At the r²SCAN level, GaAg₃La in Cmcm, No. 63 shows a bare plasma frequency ωpl of 3.94 eV, a r.m.s. Fermi speed of 5.06 ×10⁵ m/s, a product of electrical resistivity ρ and carrier mean free path λ of 17.2 ×10⁻¹⁶ Ω m², a minimum plasma energy ħω_p of 3.65 eV, a plasma frequency along the direction where it is highest of 4.26 eV and a resistivity scaling figure of merit ρλ for the best axis of 15.1 ×10⁻¹⁶ Ω m².

According to r²SCAN, RuMgY₂C in P4/mmm, No. 123 has a bare plasma frequency ωpl of 3.07 eV, a r.m.s. Fermi speed of 5.00 ×10⁵ m/s, a product of electrical resistivity ρ and carrier mean free path λ of 27.0 ×10⁻¹⁶ Ω m², a minimum plasma energy ħω_p of 2.91 eV, a plasma frequency along the direction where it is highest of 3.37 eV and a resistivity scaling figure of merit ρλ for the best axis of 24.1 ×10⁻¹⁶ Ω m².

At the r²SCAN level, Ti4RuRh3 in P4/mmm shows a bare plasma frequency ωpl of 5.01 eV, a r.m.s. Fermi speed of 3.84 ×10⁵ m/s, a product of electrical resistivity ρ and carrier mean free path λ of 7.89 ×10⁻¹⁶ Ω m², a minimum plasma energy ħω_p of 3.94 eV, a plasma frequency along the direction where it is highest of 5.47 eV and a resistivity scaling figure of merit ρλ for the best axis of 6.57 ×10⁻¹⁶ Ω m².

At the r²SCAN level, SnLa₄ in Imma, No. 74 shows a bare plasma frequency ωpl of 2.50 eV, a r.m.s. Fermi speed of 2.57 ×10⁵ m/s, a product of electrical resistivity ρ and carrier mean free path λ of 21.9 ×10⁻¹⁶ Ω m², a minimum plasma energy ħω_p of 2.10 eV, a plasma frequency along the direction where it is highest of 2.69 eV and a resistivity scaling figure of merit ρλ for the best axis of 19.0 ×10⁻¹⁶ Ω m².

At the r²SCAN level, Ti₅Sc in P6̄2m, No. 189 shows a bare plasma frequency ωpl of 2.69 eV, a r.m.s. Fermi speed of 2.54 ×10⁵ m/s, a product of electrical resistivity ρ and carrier mean free path λ of 18.3 ×10⁻¹⁶ Ω m², a minimum plasma energy ħω_p of 2.55 eV, a plasma frequency along the direction where it is highest of 2.76 eV and a resistivity scaling figure of merit ρλ for the best axis of 17.4 ×10⁻¹⁶ Ω m².

At the r²SCAN level, Pt₄Pd₂Y₂P in I4/mmm, No. 139 shows a bare plasma frequency ωpl of 4.49 eV, a r.m.s. Fermi speed of 5.83 ×10⁵ m/s, a product of electrical resistivity ρ and carrier mean free path λ of 15.2 ×10⁻¹⁶ Ω m², a minimum plasma energy ħω_p of 2.81 eV, a plasma frequency along the direction where it is highest of 5.13 eV and a resistivity scaling figure of merit ρλ for the best axis of 11.5 ×10⁻¹⁶ Ω m².

According to r²SCAN, Zn₁₅Rh₂Sr₂ in R3̄m, No. 166 has a bare plasma frequency ωpl of 3.71 eV, a r.m.s. Fermi speed of 4.72 ×10⁵ m/s, a product of electrical resistivity ρ and carrier mean free path λ of 18.1 ×10⁻¹⁶ Ω m², a minimum plasma energy ħω_p of 3.41 eV, a plasma frequency along the direction where it is highest of 4.24 eV and a resistivity scaling figure of merit ρλ for the best axis of 14.1 ×10⁻¹⁶ Ω m².

According to r²SCAN, Ir₃Fe in P4/mmm, No. 123 has a bare plasma frequency ωpl of 5.46 eV, a r.m.s. Fermi speed of 4.54 ×10⁵ m/s, a product of electrical resistivity ρ and carrier mean free path λ of 8.24 ×10⁻¹⁶ Ω m², a minimum plasma energy ħω_p of 4.53 eV, a plasma frequency along the direction where it is highest of 5.86 eV and a resistivity scaling figure of merit ρλ for the best axis of 7.33 ×10⁻¹⁶ Ω m².